MACE-MPA-0 (machine-learned potential) run on Sc4SeZr [C2/c] finished: GH = 28.17 GPa, Hill-averaged Young's modulus = 72.93 GPa, Poisson's ratio (Hill) = 0.294, polycrystalline longitudinal sound velocity = 4.913 km/s, polycrystalline transverse sound velocity = 2.652 km/s, Debye temperature from elastic constants = 304.8 K
PET-OMat-S (machine-learned potential) run on Ta2Nb2SiP7 [P1] finished: GH = 71.03 GPa, Hill-averaged Young's modulus = 181.1 GPa, Poisson's ratio (Hill) = 0.275, polycrystalline longitudinal sound velocity = 5.838 km/s, polycrystalline transverse sound velocity = 3.252 km/s, Debye temperature from elastic constants = 424.9 K
SevenNet-l3i5 (machine-learned potential) run on CrI4Li2 [C2/m] finished: GH = 7.64 GPa, Hill-averaged Young's modulus = 19.68 GPa, highest zone-center phonon frequency of the computed cell = 242.8 cm⁻¹, Poisson's ratio (Hill) = 0.288, polycrystalline longitudinal sound velocity = 2.435 km/s, polycrystalline transverse sound velocity = 1.330 km/s
GFN1-xTB (tight binding) run on ordered Ge0.625Si0.375 [P-4m2] finished: GH = 37.58 GPa, Hill-averaged Young's modulus = 96.87 GPa, c11 = 131.2 GPa, c12 = 40.03 GPa, c13 = 58.17 GPa, c33 = 112.5 GPa
PBEsol+U run on O4PbSr3 [Pm-3m], in the unit cell of Sr3CaO4 finished: GH = 59.51 GPa, Hill-averaged Young's modulus = 153.3 GPa, c11 = 236.7 GPa, c12 = 62.47 GPa, c44 = 45.93 GPa
MACE-MPA-0 (machine-learned potential) run on Ag2SiTe4Zn [I-42m] finished: GH = 12.24 GPa, Hill-averaged Young's modulus = 33.23 GPa, c11 = 47.16 GPa, c12 = 32.42 GPa, c13 = 33.93 GPa, c33 = 54.57 GPa
MACE-MPA-0 (machine-learned potential) run on Be2HgS4Zn [Cm] finished: GH = 32.25 GPa, Hill-averaged Young's modulus = 84.05 GPa, Poisson's ratio (Hill) = 0.303, polycrystalline longitudinal sound velocity = 4.997 km/s, polycrystalline transverse sound velocity = 2.655 km/s, Debye temperature from elastic constants = 332.8 K
PET-OMat-S (machine-learned potential) run on AuPd2PtZn [Cmcm] finished: GH = 44.49 GPa, Hill-averaged Young's modulus = 122.2 GPa, Poisson's ratio (Hill) = 0.373, polycrystalline longitudinal sound velocity = 3.910 km/s, polycrystalline transverse sound velocity = 1.760 km/s, Debye temperature from elastic constants = 237.0 K